Calculated properties

[GGA-PBE] rock-salt SrO in Fm-3m: longitudinal speed of sound in a polycrystal = 5.707 km/s, transverse speed of sound in a polycrystal = 3.378 km/s, elastic Debye temperature = 428.0 K; vs lab value: longitudinal speed of sound = 5.817 km/s (rock salt, single crystal, 298 K, Hill average from single-crystal constants, ultrasonic pulse), transverse speed of sound = 3.43 km/s (300 K, Hill average of single-crystal elastic constants), Debye temperature = 438.1 K (rock salt, 298 K, from elastic constants, Hill average of single-crystal elastic constants, ultrasonic pulse)